When an In atom (with a share of the trapped electrons; neighbours O at 2.17, 2.28, 2.29 and 2.44 Å; H at 2.02 Å; nearest metal In at 2.80 Å; 2.02 Å from the defect) at an O vacancy with one H 3.6 Å away (charge -1; as H on metal; the missing O was bonded to 2 In and 2 Zn; the metals nearest to the vacant site are In at 1.8 Å, In at 2.1 Å, Zn at 2.3 Å, Zn at 2.4 Å and In at 3.5 Å) in non-crystalline In–Ga–Zn oxide with [In]:[Ga]:[Zn] = 1:1:4 is calculated with r2SCAN meta-GGA (remark: such values missed their lab check, which had only other elements; a learned potential made the glass; it may ionize in a larger cell; metals trap two of the electrons, and in HSE06 such forms are almost never as stable as charge +1), the ¹¹⁵In nuclear quadrupole coupling constant (C_Q) is -175 MHz and the quadrupole asymmetry parameter η is 0.75.
When an In atom (with a share of the trapped electrons; neighbours O at 2.10, 2.14, 2.26, 2.29 and 2.61 Å; nearest metal Zn at 2.87 Å; 1.84 Å from the defect) at an O vacancy with one H 2.3 Å away (charge -1; as H on metal; the missing O was bonded to 2 In and 2 Zn; the metals nearest to the vacant site are Zn at 1.6 Å, In at 1.8 Å, Zn at 1.9 Å, In at 2.3 Å and Ga at 3.4 Å) in amorphous InGaZnO4 (cooled at 270 K/ps) is calculated with r2SCAN meta-GGA (remark: such values missed their lab check, which had only other elements; a learned potential made the glass; it may ionize in a larger cell; metals trap two of the electrons, and in HSE06 such forms are almost never as stable as charge +1), the ¹¹⁵In nuclear quadrupole coupling constant (C_Q) is 324 MHz and the quadrupole asymmetry parameter η is 0.73.
We ran LAK on r2SCAN geometries on an In atom (bonded to 5 O; to 4 O without the defect; 2.53 Å from the defect) at an O vacancy holding two H (charge +2; as one H on metal and a hydroxyl; the missing O was bonded to 3 In; nearest metals In at 1.9 Å, In at 2.3 Å, In at 2.7 Å, Zn at 3.3 Å and Zn at 3.4 Å) in amorphous indium zinc oxide with an atomic In:Zn ratio of 1:1 (remark: such values missed their lab check, which had only other elements; a learned potential made the glass; includes a lasting rearrangement of the glass) and found that its ¹¹⁵In nuclear quadrupole coupling constant (C_Q) is -271 MHz.
We ran HSE06 on r2SCAN geometries on an In atom (bonded to 5 O; 2.85 Å from the defect) at interstitial H (charge +1; as a hydroxyl; nearest metals Zn at 2.5 Å, In at 2.6 Å, In at 2.6 Å, Zn at 2.7 Å and In at 2.8 Å) in amorphous indium zinc oxide with an atomic In:Zn ratio of 2:1 (remark: such values missed their lab check, which had only other elements; a learned potential made the glass) and found that its ¹¹⁵In nuclear quadrupole coupling constant (C_Q) is 80 MHz.
We ran r2SCAN meta-GGA on an In atom (bonded to 5 O at 2.09 to 2.27 Å) in amorphous indium zinc oxide with an atomic In:Zn ratio of 1:5 (defect-free, melt-quenched sample 3) (remark: such values missed their lab check, which had only other elements; a learned potential made the glass) and found that its ¹¹⁵In nuclear quadrupole coupling constant (C_Q) is -166 MHz and its quadrupole asymmetry parameter η is 0.66.
When an In atom (bonded to 5 O at 2.04 to 2.15 Å) in non-crystalline In–Ga–Zn oxide with [In]:[Ga]:[Zn] = 10:1:1 (defect-free, melt-quenched sample 5) is calculated with r2SCAN meta-GGA (remark: such values missed their lab check, which had only other elements; a learned potential made the glass), the ¹¹⁵In nuclear quadrupole coupling constant (C_Q) is 167 MHz and the quadrupole asymmetry parameter η is 0.25.
When an In atom (bonded to 6 O; 2.48 Å from the defect) at an O vacancy holding one H (charge +1; as H on metal; the missing O was bonded to 4 In; nearest metals In at 2.0 Å, In at 2.4 Å, In at 2.5 Å, In at 2.6 Å and In at 3.4 Å) in glassy In2O3 is calculated with HSE06 on r2SCAN geometries (remark: such values missed their lab check, which had only other elements; a learned potential made the glass), the ¹¹⁵In nuclear quadrupole coupling constant (C_Q) is 338 MHz.
We ran r2SCAN meta-GGA on an In atom (bonded to 6 O; 3.30 Å from the defect) at an O vacancy holding one H (charge +1; as H on metal; the missing O was bonded to 1 In and 3 Ga; nearest metals Ga at 1.9 Å, Ga at 1.9 Å, Ga at 2.2 Å, In at 2.3 Å and Ga at 3.4 Å) in amorphous indium gallium oxide with an atomic In:Ga ratio of 1:2 (remark: such values missed their lab check, which had only other elements; a learned potential made the glass) and found that its ¹¹⁵In nuclear quadrupole coupling constant (C_Q) is -137 MHz and its quadrupole asymmetry parameter η is 0.47.
When an In atom (bonded to 5 O at 2.09 to 2.20 Å) in non-crystalline In–Ga–Zn oxide with [In]:[Ga]:[Zn] = 5:1:6 (defect-free, melt-quenched sample 6) is calculated with HSE06 on r2SCAN geometries (remark: such values missed their lab check, which had only other elements; a learned potential made the glass), the ¹¹⁵In nuclear quadrupole coupling constant (C_Q) is -132 MHz.
We ran LAK on r2SCAN geometries on an In atom (bonded to 5 O and 1 H; to 5 O without the defect; 2.29 Å from the defect) at interstitial H (charge -1; as H on metal; nearest metals Ga at 1.5 Å, In at 2.3 Å, Ga at 3.2 Å, In at 3.3 Å and Ga at 3.3 Å) in amorphous indium gallium oxide with an atomic In:Ga ratio of 1:1 (remark: such values missed their lab check, which had only other elements; a learned potential made the glass; usually not the lowest form at this charge) and found that its ¹¹⁵In nuclear quadrupole coupling constant (C_Q) is -289 MHz.
When an In atom (bonded to 6 O; 3.87 Å from the defect) at an O vacancy (charge 0; the missing O was bonded to 1 In and 2 Zn; nearest metals Zn at 1.7 Å, Zn at 1.8 Å, In at 1.8 Å, In at 3.2 Å and Ga at 3.5 Å) in non-crystalline In–Ga–Zn oxide with [In]:[Ga]:[Zn] = 3:1:2 is calculated with LAK on r2SCAN geometries (remark: such values missed their lab check, which had only other elements; a learned potential made the glass), the ¹¹⁵In nuclear quadrupole coupling constant (C_Q) is -106 MHz.
When an In atom (bonded to 7 O at 2.18 to 2.57 Å) in non-crystalline In–Ga–Zn oxide with [In]:[Ga]:[Zn] = 5:1:3 (defect-free, melt-quenched sample 5) is calculated with HSE06 on r2SCAN geometries (remark: such values missed their lab check, which had only other elements; a learned potential made the glass; the sign means little, as η is near 1), the ¹¹⁵In nuclear quadrupole coupling constant (C_Q) is 141 MHz.
We ran LAK on r2SCAN geometries on an In atom (bonded to 6 O; 3.89 Å from the defect) at an O vacancy holding one H (charge -1; as H on metal; the missing O was bonded to 1 In and 3 Zn; nearest metals Zn at 1.3 Å, In at 2.0 Å, Zn at 2.1 Å, Zn at 2.3 Å and Zn at 3.1 Å) in amorphous indium zinc oxide with an atomic In:Zn ratio of 1:3 (remark: such values missed their lab check, which had only other elements; a learned potential made the glass; it may ionize in a larger cell; metals trap two of the electrons, and in HSE06 such forms are almost never as stable as charge +1) and found that its ¹¹⁵In nuclear quadrupole coupling constant (C_Q) is -207 MHz.
We ran HSE06 on r2SCAN geometries on an In atom (bonded to 6 O; to 5 O without the defect; 3.77 Å from the defect) at an O vacancy holding one H (charge -1; as H on metal; the missing O was bonded to 2 In and 2 Zn; nearest metals Zn at 1.7 Å, In at 2.2 Å, Zn at 2.3 Å, In at 2.6 Å and Zn at 3.7 Å) in non-crystalline In–Ga–Zn oxide with [In]:[Ga]:[Zn] = 3:1:1 (remark: such values missed their lab check, which had only other elements; a learned potential made the glass; it may ionize in a larger cell; metals trap two of the electrons, and in HSE06 such forms are almost never as stable as charge +1) and found that its ¹¹⁵In nuclear quadrupole coupling constant (C_Q) is 258 MHz.
We ran HSE06 on r2SCAN geometries on an In atom (bonded to 6 O; 3.80 Å from the defect) at an O vacancy (charge +2; the missing O was bonded to 1 In, 2 Ga and 1 Zn; nearest metals In at 2.0 Å, Ga at 2.3 Å, Zn at 2.4 Å, Ga at 2.4 Å and In at 2.7 Å) in non-crystalline In–Ga–Zn oxide with [In]:[Ga]:[Zn] = 1:3:2 (remark: such values missed their lab check, which had only other elements; a learned potential made the glass; includes a lasting rearrangement of the glass) and found that its ¹¹⁵In nuclear quadrupole coupling constant (C_Q) is 170 MHz.
We ran r2SCAN meta-GGA on an In atom (bonded to 5 O at 2.10 to 2.28 Å) in non-crystalline In–Ga–Zn oxide with [In]:[Ga]:[Zn] = 2:1:3 (defect-free, melt-quenched sample 7) (remark: such values missed their lab check, which had only other elements; a learned potential made the glass) and found that its ¹¹⁵In nuclear quadrupole coupling constant (C_Q) is 178 MHz and its quadrupole asymmetry parameter η is 0.28.
When an In atom (bonded to 6 O at 2.10 to 2.36 Å) in amorphous indium gallium oxide with an atomic In:Ga ratio of 3:1 (defect-free, melt-quenched sample 7) is calculated with HSE06 on r2SCAN geometries (remark: such values missed their lab check, which had only other elements; a learned potential made the glass), the ¹¹⁵In nuclear quadrupole coupling constant (C_Q) is -259 MHz.
When an In atom (bonded to 5 O; to 6 O without the defect; 3.96 Å from the defect) at an O vacancy holding one H (charge -1; as H on metal; the missing O was bonded to 2 In and 1 Ga; nearest metals In at 1.6 Å, Ga at 1.8 Å, In at 2.2 Å, In at 3.5 Å and In at 3.5 Å) in amorphous indium gallium oxide with an atomic In:Ga ratio of 2:1 is calculated with LAK on r2SCAN geometries (remark: such values missed their lab check, which had only other elements; a learned potential made the glass; it may ionize in a larger cell; metals trap two of the electrons, and in HSE06 such forms are almost never as stable as charge +1), the ¹¹⁵In nuclear quadrupole coupling constant (C_Q) is 271 MHz.
When an In atom (bonded to 5 O at 2.14 to 2.25 Å) in non-crystalline In–Ga–Zn oxide with [In]:[Ga]:[Zn] = 2:1:2 (defect-free, melt-quenched sample 7) is calculated with r2SCAN meta-GGA (remark: such values missed their lab check, which had only other elements; a learned potential made the glass), the ¹¹⁵In nuclear quadrupole coupling constant (C_Q) is 253 MHz and the quadrupole asymmetry parameter η is 0.08.
We ran LAK on r2SCAN geometries on an In atom (bonded to 6 O; 2.88 Å from the defect) at interstitial H (charge -1; as a hydroxyl; nearest metals Ga at 2.5 Å, In at 2.7 Å, In at 2.9 Å, In at 2.9 Å and In at 3.0 Å) in amorphous In-Ga-Zn oxide (In:Ga:Zn = 3:2:1) (remark: such values missed their lab check, which had only other elements; a learned potential made the glass; it may ionize in a larger cell; metals trap two of the electrons, and in HSE06 such forms are almost never as stable as charge +1; includes a lasting rearrangement of the glass) and found that its ¹¹⁵In nuclear quadrupole coupling constant (C_Q) is 308 MHz.
We ran HSE06 on r2SCAN geometries on an In atom (bonded to 5 O; 3.79 Å from the defect) at an O vacancy holding one H (charge -1; as H on metal; the missing O was bonded to 2 In and 1 Ga; nearest metals In at 1.8 Å, In at 1.8 Å, Ga at 2.1 Å, In at 3.1 Å and Ga at 3.2 Å) in non-crystalline In–Ga–Zn oxide with [In]:[Ga]:[Zn] = 4:2:3 (remark: such values missed their lab check, which had only other elements; a learned potential made the glass; it may ionize in a larger cell; metals trap two of the electrons, and in HSE06 such forms are almost never as stable as charge +1) and found that its ¹¹⁵In nuclear quadrupole coupling constant (C_Q) is -302 MHz.
We ran r2SCAN meta-GGA on an In atom (bonded to 5 O; 3.68 Å from the defect) at an O vacancy (charge +2; the missing O was bonded to 4 In; nearest metals In at 2.3 Å, In at 2.7 Å, In at 2.7 Å, In at 2.8 Å and In at 3.4 Å) in amorphous indium zinc oxide with an atomic In:Zn ratio of 5:1 (remark: such values missed their lab check, which had only other elements; a learned potential made the glass) and found that its ¹¹⁵In nuclear quadrupole coupling constant (C_Q) is -264 MHz and its quadrupole asymmetry parameter η is 0.31.
When an In atom (bonded to 5 O at 2.04 to 2.44 Å) in non-crystalline In–Ga–Zn oxide with [In]:[Ga]:[Zn] = 1:4:1 (defect-free, melt-quenched sample 6) is calculated with r2SCAN meta-GGA (remark: such values missed their lab check, which had only other elements; a learned potential made the glass), the ¹¹⁵In nuclear quadrupole coupling constant (C_Q) is -284 MHz and the quadrupole asymmetry parameter η is 0.84.
When an In atom (with a share of the trapped electrons; neighbours O at 2.18, 2.21, 2.21, 2.25 and 2.36 Å; nearest metal In at 2.89 Å; 3.93 Å from the defect) at interstitial H (charge -1; as a hydroxyl; nearest metals In at 2.6 Å, In at 2.7 Å, In at 2.8 Å, Zn at 3.2 Å and In at 3.2 Å) in non-crystalline In–Ga–Zn oxide with [In]:[Ga]:[Zn] = 4:1:1 is calculated with LAK on r2SCAN geometries (remark: such values missed their lab check, which had only other elements; a learned potential made the glass; it may ionize in a larger cell; metals trap two of the electrons, and in HSE06 such forms are almost never as stable as charge +1), the ¹¹⁵In nuclear quadrupole coupling constant (C_Q) is 207 MHz and the quadrupole asymmetry parameter η is 0.33.
We ran r2SCAN meta-GGA on an In atom (bonded to 6 O; 3.62 Å from the defect) at interstitial H (charge -1; as H on metal; nearest metals Ga at 1.6 Å, In at 2.0 Å, In at 3.3 Å, Ga at 3.4 Å and Ga at 3.5 Å) in amorphous indium gallium oxide with an atomic In:Ga ratio of 1:5 (remark: such values missed their lab check, which had only other elements; a learned potential made the glass; usually not the lowest form at this charge) and found that its ¹¹⁵In nuclear quadrupole coupling constant (C_Q) is 121 MHz and its quadrupole asymmetry parameter η is 0.25.
When an In atom (with a share of the trapped electrons; neighbours O at 2.07, 2.08 and 2.32 Å; nearest metal In at 2.79 Å; 3.04 Å from the defect) at interstitial H (charge -1; as a hydroxyl; nearest metals Zn at 2.3 Å, Zn at 2.4 Å, In at 2.8 Å, Zn at 3.0 Å and In at 3.0 Å) in amorphous In-Zn oxide (In:Zn = 1:2) is calculated with HSE06 on r2SCAN geometries (remark: such values missed their lab check, which had only other elements; a learned potential made the glass; it may ionize in a larger cell; metals trap two of the electrons, and in HSE06 such forms are almost never as stable as charge +1), the ¹¹⁵In nuclear quadrupole coupling constant (C_Q) is 388 MHz and the quadrupole asymmetry parameter η is 0.37.
When an In atom (with a share of the trapped electrons; neighbours O at 2.13, 2.19, 2.20, 2.27 and 2.37 Å; nearest metal In at 2.87 Å; 1.84 Å from the defect) at an O vacancy with one H 2.6 Å away (charge -1; as H on metal; the missing O was bonded to 3 In; the metals nearest to the vacant site are In at 1.7 Å, In at 1.8 Å, In at 2.3 Å, In at 3.1 Å and Ga at 3.4 Å) in non-crystalline In–Ga–Zn oxide with [In]:[Ga]:[Zn] = 2:1:1 is calculated with LAK on r2SCAN geometries (remark: such values missed their lab check, which had only other elements; a learned potential made the glass; it may ionize in a larger cell; metals trap two of the electrons, and in HSE06 such forms are almost never as stable as charge +1), the ¹¹⁵In nuclear quadrupole coupling constant (C_Q) is -243 MHz and the quadrupole asymmetry parameter η is 0.69.
When an In atom (bonded to 6 O at 2.09 to 2.30 Å) in non-crystalline In–Ga–Zn oxide with [In]:[Ga]:[Zn] = 2:3:1 (defect-free, melt-quenched sample 5) is calculated with HSE06 on r2SCAN geometries (remark: such values missed their lab check, which had only other elements; a learned potential made the glass; the sign means little, as η is near 1), the ¹¹⁵In nuclear quadrupole coupling constant (C_Q) is -113 MHz.
We ran HSE06 on r2SCAN geometries on an In atom (bonded to 5 O; 3.86 Å from the defect) at interstitial H (charge +1; as a hydroxyl; nearest metals Zn at 2.4 Å, Zn at 2.4 Å, Zn at 2.6 Å, Ga at 2.8 Å and Zn at 2.8 Å) in amorphous In-Ga-Zn oxide (In:Ga:Zn = 1:3:6) (remark: such values missed their lab check, which had only other elements; a learned potential made the glass; includes a lasting rearrangement of the glass) and found that its ¹¹⁵In nuclear quadrupole coupling constant (C_Q) is 334 MHz.